We ran revTPSS on the (001) surface of LiAlO2 [P41212] (4.7 Å film) and found that its E<sub>vac</sub> − E<sub>CBM</sub> is 2.36 eV. We ran PBE on a (11-20) slab of Li<sub>4</sub>CdP<sub>2</sub> [R-3m] (10.9 Å thick film) and found that its surface energy γ is 0.50 J m⁻².